According to MS-B86bl, Ti2PtAl3 (P63/mmc) (+1% biaxial strain in the (0001) plane) has a density of states within about 0.4 eV of the Fermi energy of 0.603 states/eV per atom, a spin polarization P close to the Fermi level of -15.68 % and a maximum local spin moment of 0.865 μB.